Compound	Symmetry	Case	measured	Functional	Remark	Result
Ba2NH	P-3m1	-	-	hybrid DFT (HSE06)	-	a-axis lattice constant 3.914 Å; lattice constant c 6.953 Å; crystallographic density Dx 5.215 g/cm³; average nearest-neighbor distance 2.788 Å; mean interatomic distance between barium and its 6 nearest neighbouring atoms 2.856 Å
corundum-type V2O3	R-3c	-	ordered moment 1.2 μB (for V)	DFT (r2SCAN)	-	near-Fermi-level density of states (DOS, window half-width ≈ 0.4 eV) 0.484 states/eV per atom; spin polarization P close to the Fermi level 99.31 %; largest single-site spin moment (m_max) 1.903 μ_B
BaHOI	Pnma	Y substituting for Ba, 1 in 8	-	vdW-DF-C09	-	theoretical max. energy gap near EF 3.329 eV; theoretical electronic gap between occupied and empty levels 0.072 eV
MgPd7As2Te2	I4/mmm	Cl substituting for Te, 1 in 4	-	hybrid DFT (HSE06)	doubtful: it includes the strain energy of another functional's geometry	substitution energy E_sub 0.6 eV
Li2Cu2TiS4	I-42m	-	-	DFT (r2SCAN)	-	me* 1.83 m_e
MgCdZnSe3	P3m1	point defect P_Se (next to 1 Cd and 3 Mg), substitution level 1/12	-	DFT (LDA)	doubtful: it includes the strain energy of another functional's geometry	substitution energy E_sub 2.6 eV
YAlCO	P63mc	-	-	r2SCAN+D3(BJ)	-	formation energy -1.9 eV/atom
AgP2VS6	-	point defect Zn_P in a sheet, substitution level 1/4	-	DFT (PBEsol)	not the ground state	substitution energy E_sub 0.9 eV
PtAgCu2	I4/mmm	-	-	WC	doubtful: it includes the strain energy of another functional's geometry	formation energy 0.0 eV/atom
Sc2Zr3Ni2	C2/m	(001)-oriented surface, 15.0 Å thick layer	-	PET-OMat-S (machine-learned potential)	-	E_surf 1.5 J m⁻²
AgHg2I5	P1	-	-	DFT (PBEsol)	-	a-axis lattice constant 7.111 Å; lattice parameter b 7.227 Å; lattice constant c 7.808 Å
HfZr12Zn3	P4/mmm	-	-	DFT (r2SCAN)	-	a-axis lattice constant 4.394 Å; lattice constant c 17.56 Å
FePt2Ni	C2/m	-	-	DFT (PBEsol)	-	polycrystalline P-wave velocity 4.910 km s⁻¹; aggregate shear-wave velocity VS 2.580 km s⁻¹; ΘD (elastic) 363.4 K
Rh3GeBi2	Cmc21	(100)-oriented surface, 11.6 Å thick layer	-	HISS	-	theoretical electronic band gap 0.0 eV
BaMg2	P63/mmc	(10-10)-oriented surface, 11.3 Å thick layer	-	DFT (r2SCAN)	-	E_surf 0.5 J m⁻²
Fr2KAlCl6	Fm-3m	(110)-oriented surface, 7.5 Å thick layer	-	hybrid DFT (HSE06)	-	E_vac − E_CBM 1.9 eV